Calculated properties

alpha-aluminium oxide, Hᵢ–Zn_Al center, energetically preferred configuration in each charge state; HSEsol (remark: not checked against measurements); V_rel (q = 0) 6.9 Å^3; rate of change of formation energy with (001) in-plane biaxial tensile strain at charge 0 -195 meV/%; minimum ∂E_form/∂ε over orientations, uniaxial tension along [100] with lateral relaxation, charge state 0 -108 meV/%; highest slope of formation energy vs. tensile strain among defect orientations, uniaxial stress along [100], charge 0 -45 meV/%
single In adatom on a freestanding 1T-PtS₂ monolayer; HSE06 hybrid DFT (remark: such sites, shapes and spins missed their lab check); total magnetic moment (spin only) in charge state +1 0.0 μ_B; shortest In–S interatomic distance at charge +1 3.10 Å; elevation of the indium atom above the sheet's outer plane of atoms with charge +1 2.34 Å; Bader charge on In (q = +1) 0.80 e; total magnetic moment (spin only) in charge state 0 1 μ_B; shortest In–S interatomic distance at charge 0 2.84 Å
(0001)-oriented α-quartz (SiO₂) with surface fluorine at an areal density of 9.7 atoms/nm², etch step (*O)SiF3 + H(g) → *O• + SiHF3(g) (H• breaking the last Si-O back bond, from the Si side; once the site has reacted with 1 HF), simulation box with 1.44 nm² in-plane area; HSE06-D3(BJ)//r²SCAN+rVV10 (remark: this method missed its lab check on barriers; a lower path may exist; semilocal DFT tends to lower or remove radicals' barriers); overall activation energy (maximum energy rise from any state to any later state, desorption included) 2.47 eV
β-Si3N4(0001) with 6.0 NH2 and 6.0 NH per nm², reaction N-SiH(NMe2)2* + NH2 → N-SiH(NH2)(NMe2)* + NMe2 (ligand's substitution by a radical; following N-H* + SiH(NMe2)3 → N-SiH(NMe2)2* + HNMe2; the grafted Si is bonded to one NH of the surface), 1.50 nm² cell; HSE06-D3(BJ)//r²SCAN+rVV10 with a CCSD(T) cluster correction (remark: not checked against measurements); ΔE_rxn from the separated reactants to the separated products -0.49 eV; energy change from separated reactants to products still adsorbed on the surface -0.88 eV; E_des of the gaseous product 0.40 eV